{"compound": "a-InGaZnO4 with OH coverage of 6.9 nm⁻²", "system": "F atom (in F4Mo; bonded to Mo) of the adsorbed product of the step O-H* + O-MoF5* → (O)2MoF4* + HF (earlier: MoF6 binds at O-H and loses F as HF), at a coverage of 0.86/nm²", "method": "HSE06 ΔSCF on r²SCAN+rVV10 geometries", "remark": "its lab check passed, but had no case like this; one small patch, and a learned potential made the glass; the surface is metastable, as it has a lower form; the product may have lower forms", "F 1s binding energy (referenced to the vacuum level of the adsorbate-free surface, calibrated to one measured line) [eV]": 690.58}
{"compound": "clean GaAs(110) surface", "system": "F atom (in F5W; bonded to W; F-W 1.89 Å; one of 4 alike) of the adsorbed product of the step WF6 → WF5* + F*, at a coverage of 0.74/nm²", "method": "HSE06 ΔSCF on r²SCAN+rVV10 geometries", "remark": "its lab check passed, but had no case like this; the product may have lower forms; less sure, as electrons probably drifted into a level that the hole pulls down", "F 1s binding energy (referenced to the vacuum level of the adsorbate-free surface, calibrated to one measured line) [eV]": 690.20}